DFT results

Q: What does rev-vdW-DF2//PBE0-D3(BJ) give for the gas-phase reaction SiH3N(CH3)2 → HN(CH3)2 + SiH2 (remark: the same calculation in ωB97M-V missed its lab check on main-group barriers; the saddle lies below the separated products)?
A: The activation enthalpy at 298 K (one step) is 239.9 kJ/mol.

Task: estimate the ωB97M(2)//PBE0-D3(BJ) result for the gas-phase reaction SeMe(CF3) → SeMe + CF3.
Answer: bond dissociation enthalpy at 298 K 275.5 kJ/mol

Task: estimate the RPBE//r²SCAN+rVV10 result for the removal of one surface atom as Ir(g) on N adsorbed on clean Ir(111), coverage 1.3 nm⁻² (0.76 nm² cell) (remark: not checked against measurements; an upper bound).
Answer: removal energy (at the easiest site found, with any ligands taken from the surface) 8.02 eV

Q: What does optB88-vdW//r²SCAN+rVV10 give for the reaction O-[C5H13O2Si]* + HfCp2Me2 → O-Hf(C5H5)2Me* + [C5H13O2Si]Me* (HfCp2Me2 = bis(cyclopentadienyl)dimethylhafnium) at a full inhibitor layer of trimethoxy(propyl)silane (bound by Si(nPr)(OMe)3 + H* → SiC5H13O2* + CH4O; 2.5 per nm²), less one molecule per cell, on amorphous HfO2 with 6.7 OH per nm² (1.19 nm² cell) (remark: not checked against measurements; one patch of a glass that a learned potential made)?
A: The reaction energy (from the separated reactants to the adsorbed products) is -0.57 eV.

Task: estimate the HISS result for Rh on Zr's site in monoclinic ZrO2 [P21/c] (net spin 1 μB at charge -4 and 0 μB at charge -5, in a metastable form at charge -5) (remark: one charge is never the lowest (negative U); it has rearranged away from the named sites; this method missed its lab check).
Answer: transition level above valence band (-4/-5) 5.93 eV and transition level below conduction band (-4/-5) 0.21 eV

Q: What does HSE06 ΔSCF on r²SCAN geometries give for Zn on Al's site next to interstitial H in wurtzite AlN [P63mc] (charge 0, atom: N with 3 Al at 1.85 to 1.88 Å and 1 Zn at 1.94 Å, 1.9 Å from the defect) (remark: such values missed their lab check)?
A: The core-level N 1s binding-energy shift (relative to the perfect crystal) is -0.33 eV.

Q: What does rev-vdW-DF2//r²SCAN+rVV10 give for MgCp2 adsorbed on a free monolayer of MoS2, with one top S in 16 missing (coverage 0.72 per nm², intact) (remark: not checked against measurements)?
A: The adsorption energy (negative if bound) is -0.52 eV.

Q: What does r²SCAN+rVV10 give for a single Co adatom on bare α-quartz SiO2(0001), closed by siloxane bridges?
A: The distance to the nearest O atom (at the easiest hop's saddle) is 2.53 Å, the height above the clean surface's outermost atom (at the easiest hop's saddle) is 2.21 Å, the Bader charge (at the easiest hop's saddle) is 0.06 e and the magnitude of its Hirshfeld spin moment (at the easiest hop's saddle) is 2.89 μB.

Q: What does r²SCAN+rVV10 give for a free-standing (001) film of 6 cation layers cut from polar orthorhombic (Pca21) Hf0.5Zr0.5O2 (polar axis c, Hf and Zr in alternate planes, 1×2 cell, with 2 × (OH⁻ added on the positive face and H⁺ added on the negative face), doped with 2 N for O and 1 O vacancy per 53 Å² cell, dopants in the outermost cation layer at the polarization's positive face) (remark: not checked against measurements; includes a lasting rearrangement of the host)?
A: The mean number of cations bound to N is 4, the mean bond length of N is 2.190 Å, the mean Bader charge of N is -1.69 e, the mean number of cations bound to NH2 is 2, the mean bond length of NH2 is 2.29 Å and the mean Bader charge of NH2 is -0.62 e.

Q: What does ωB97M-V//ωB97X-D3(BJ) give for the gas-phase ion-pair formation e⁻ + HBr → Br⁻ + H⁺ + e⁻ (remark: not checked against measurements)?
A: The thermochemical threshold energy at 0 K is 13.84 eV.

Q: What does rev-vdW-DF2 give for the reaction SiF(CH3)2* → Si(CH3)2* + F* on Ru(0001) (remark: this method missed its lab check)?
A: The activation barrier from the adsorbed reactant is 0.87 eV.

Q: What does r²SCAN+rVV10//rev-vdW-DF2 give for (CH3)3CNH adsorbed on Mo(110) (remark: the same calculation in rev-vdW-DF2 missed its lab check)?
A: The formation energy (against CH4(g), NH3(g) and H2(g)) is 1.29 eV.

Q: What does ωB97M-V without VV10//ωB97X-D3(BJ) give for gaseous Si(NMe2)(OMe) (name: (dimethylamido)(methoxo)silicon)?
A: The dipole moment is 0.69 D.

Q: What does ωB97X-D3(BJ) give for gas-phase SiH2Cl2 activation by Co(CH2CHCH2)(CO)2 through oxidative addition to yield Co(CH2CHCH2)(SiH2Cl)Cl(CO)2?
A: The activation entropy at 298 K and 1 bar (from separated reactants, singlet path) is -191.6 J/(mol K) and the zero-point contribution to the activation enthalpy (from separated reactants, singlet path) is 5.8 kJ/mol.

Task: estimate the LAK on r²SCAN geometries result for an O atom (bonded to 1 In and 3 Zn at 2.00 to 2.08 Å) in amorphous mixed oxide of indium, gallium and zinc in the atomic proportions 4:2:3 (defect-free, quenched sample 5) (remark: such values missed their lab check; a learned potential made the glass).
Answer: quadrupole coupling C_Q of ¹⁷O -1.88 MHz

Task: estimate the HSE06 result for a defect pair of a Ge-for-Al substitution and an O vacancy in alpha-Al2O3 (charge 0, spin 1/2, about C1 symmetry, nucleus: Al with 5 O at 1.82 to 1.98 Å, 3.18 Å from the atom with the most spin) (remark: the isotropic part lacks core polarization).
Answer: principal ²⁷Al hyperfine value (smallest in size) 96.2 MHz, principal ²⁷Al hyperfine value (middle in size) 96.4 MHz and principal ²⁷Al hyperfine value (largest in size) 122 MHz

Q: What does B2GP-PLYP-D3(BJ)//ωB97X-D3(BJ) give for the gas-phase dissociative ionization e⁻ + InMe2(OAc) → InMe2 + OAc⁺ (rearranged) + 2 e⁻ (remark: not checked against measurements)?
A: The thermochemical threshold energy at 0 K is 12.19 eV.

Q: What does PBEsol ΔSCF on r²SCAN geometries give for an O atom (bonded to 1 Ta at 1.88 Å and 1 Hf at 2.04 Å with an angle of 109°; 1.8 Å into the amorphous HfO2 from the electrode's outer plane) in a stack of amorphous HfO2 between TaN(001) electrodes with 4.8 more O per nm² (remark: atoms' shifts narrowly missed their lab check; one small model of the interface; the stack has a lower, rebuilt form; the shift's zero is unsure by a few tenths of an eV)?
A: The core-level O 1s binding-energy shift (relative to the mean line 3 to 5.5 Å from the metal in the amorphous HfO2) is -1.03 eV, the initial-state part of the O 1s shift (relative to the mean line 3 to 5.5 Å from the metal in the amorphous HfO2) is -0.47 eV and the final-state (screening) part of the O 1s shift (relative to the mean line 3 to 5.5 Å from the metal in the amorphous HfO2) is -0.56 eV.

Q: What does ωB97X-D3(BJ) give for gaseous SnCl2(CO)⁻ (doublet, in loosely held pieces, anion of: carbonyldichlorotin)?
A: The zero-point energy is 0.199 eV, the lowest harmonic wavenumber is 16 cm-1 and the highest harmonic wavenumber is 2223 cm-1.

Q: What does transition-state theory on r²SCAN+rVV10 give for CF3C2H4SH adsorbed on amorphous Si3N4 with 4.3 NH2 and 4.3 NH per nm² (1.16 nm² cell) (remark: not checked against measurements; one patch of a glass that a learned potential made; the slab has a lower form)?
A: The Arrhenius activation energy of molecular desorption (250 °C) is 0.69 eV, the log10 of the prefactor of molecular desorption in s⁻¹ (250 °C) is 17.6, the log10 of the rate constant of molecular desorption in s⁻¹ (150 °C) is 9.3, the log10 of the rate constant of molecular desorption in s⁻¹ (250 °C) is 10.9, the log10 of the rate constant of molecular desorption in s⁻¹ (350 °C) is 12.0 and the log10 of the rate constant of molecular desorption in s⁻¹ (450 °C) is 12.7.

Q: What does HSE06 on r²SCAN geometries give for an O atom (bonded to 1 Ga and 3 Zn; 2.85 Å from the defect) at an O vacancy holding two H (charge +2; as one H on metal and a hydroxyl; the missing O was bonded to 2 Ga and 1 Zn; nearest metals Ga at 1.4 Å, Zn at 1.9 Å, Ga at 2.3 Å, Zn at 3.6 Å and Zn at 3.6 Å) in amorphous gallium-zinc oxide (1:5 Ga:Zn) (remark: such values missed their lab check; a learned potential made the glass; includes a lasting rearrangement of the glass)?
A: The quadrupole coupling C_Q of ¹⁷O is 3.99 MHz.

Task: estimate the transition-state theory on r²SCAN+rVV10 result for tricarbonyl(trimethylenemethane)ruthenium adsorbed on OH-terminated a-WO3 (4.1 OH/nm²) as a model for tungsten native oxide (1.46 nm² cell) (remark: not checked against measurements; one patch of a glass that a learned potential made).
Answer: Arrhenius activation energy of molecular desorption (250 °C) 0.60 eV, log10 of the prefactor of molecular desorption in s⁻¹ (250 °C) 17.1, log10 of the rate constant of molecular desorption in s⁻¹ (150 °C) 9.9, log10 of the rate constant of molecular desorption in s⁻¹ (250 °C) 11.3, log10 of the rate constant of molecular desorption in s⁻¹ (350 °C) 12.2 and log10 of the rate constant of molecular desorption in s⁻¹ (450 °C) 12.9

Q: What does r²SCAN+rVV10 give for one Ar atom in sp²-bonded amorphous BN (at one cell's bottleneck, in a ring of 9 B and 9 N atoms, centred 2.13 Å from the nearest atom of the undisturbed glass, closest contact Ar to N 2.53 Å) (remark: not checked against measurements; the glass is a bond-switching model; bonds of the glass change; counted from a lower form of the glass)?
A: The barrier to diffusion (highest point of the easiest path through the glass, relative to the lowest site) is 1.76 eV.

Q: What does r2SCAN give for Al2 Au1 [#225]?
A: The bulk modulus (uniform strain with no internal relaxation) is 119 GPa.

Task: estimate the B3LYP-D4/C-PCM result for the aqueous cleavage of the Si-C bond of Si(OH)3-CH2SiH3 (a cluster model of SiC or SiCO) by F⁻ with NH4⁺ (3 further explicit waters, etchant at 1 mol/L, its parts already together, associative path) (remark: this method missed its lab check).
Answer: Gibbs energy rise at 25 °C (between the two points that set ωB97M-V's barrier) 161.1 kJ/mol

Q: What does a collision-limit estimate on ωB97M-V//PBE0-D3(BJ) give for the gas-phase reaction MoCl5(py) → MoCl5 + pyridine (py: pyridine) (remark: not checked against measurements)?
A: The log10 of an upper bound on the high-pressure rate constant in s⁻¹ (200 °C) is 7.0, the log10 of an upper bound on the high-pressure rate constant in s⁻¹ (300 °C) is 9.0 and the log10 of an upper bound on the high-pressure rate constant in s⁻¹ (400 °C) is 10.4.

Q: What does rev-vdW-DF2 give for the reaction CH2C(O)CHCC* → CH2CCHCC* + O* on Sc/Si-terminated ScSi(010) (axes c < a < b) (remark: this method missed its lab check)?
A: The activation barrier from the adsorbed reactant is 1.35 eV.

Q: What does HSE06 give for N on O's site next to interstitial H in bixbyite In2O3 [Ia-3] (charge +1, spin 1/2, about C1 symmetry, nucleus: In with 4 O at 2.07 to 2.23 Å and 1 N at 2.15 Å, 2.15 Å from the atom with the most spin) (remark: this charge is never the stable one)?
A: The quadrupole coupling eQVzz/h of ¹¹⁵In is 156 MHz, the field-gradient asymmetry η is 0.82, the net spin on the atom (in its Voronoi cell) is -0.008 electrons, the net s spin on the atom (in its PAW sphere) is -0.008 electrons, the net p spin on the atom (in its PAW sphere) is -0.008 electrons and the net d spin on the atom (in its PAW sphere) is 0.002 electrons.

Task: estimate the RPBE + a wind-force scattering model result for the migration of a lattice Cu atom into a neighboring V_Cu site in Al1 Cu1 [#12] (2.54 Å jump with fractional vector 0.11, 0, -0.23, from the 2a Cu site to the 4i Cu site whose nearest neighbor is Al at 2.49 Å, cell with β = 125°) (remark: the same calculation in r2SCAN missed its lab check).
Answer: electron-wind coefficient K, the wind's effective charge times the resistivity (negative if pushed along the electron flow) (current along the jump) -103 μΩ cm

Task: estimate the PBEsol on r²SCAN geometries result for interstitial H (2.6 Å into the electrode from the electrode's outer plane that the polarization points towards; nearest its centre are H at 0.0 Å, Ti at 1.7 Å and Ti at 1.7 Å) in a stack of orthorhombic Hf0.5Zr0.5O2 between TiN(111) electrodes with 5.6 more O per nm² (remark: atoms' shifts narrowly missed their lab check; one small model of the interface; the oxide has a head-to-head domain wall).
Answer: initial-state Ti 2p binding-energy shift caused by the defect (one atom 1.7 Å from the defect's centre, the lower in value of 2 sorts there) -0.08 eV, initial-state Ti 2p binding-energy shift caused by the defect (one atom 1.7 Å from the defect's centre, the higher in value of 2 sorts there) 0.00 eV, initial-state Ti 2p binding-energy shift caused by the defect (one atom 1.8 Å from the defect's centre) -0.03 eV, initial-state N 1s binding-energy shift caused by the defect (one atom 1.9 Å from the defect's centre) -0.22 eV, initial-state N 1s binding-energy shift caused by the defect (one atom 2.0 Å from the defect's centre) -0.01 eV and initial-state N 1s binding-energy shift caused by the defect (mean over 2 atoms 2.1 Å from the defect's centre) -0.02 eV

Task: estimate the r²SCAN + Boltzmann transport with a constant mean free path result for Cd1 Co1 La4 [#216] (r2SCAN structure) (remark: this method missed its lab check).
Answer: ordinary weak-field Hall coefficient at 295 K (negative if electron-like) -12.2 ×10⁻¹⁰ m³/C

Q: What does HISS give for V_O + H near the interface of a-HfO2 on a-InGaZn4O7 (5.4 Å into the amorphous HfO2 from interface 1) (remark: one site in one model; one charge is only metastable; the passivant doesn't stay bonded at the defect; the defect moves or rebonds away from this site; the same calculation in HSE06 missed its lab check)?
A: The transition level above valence band of amorphous InGaZn4O7 (+3/+1) is 4.49 eV.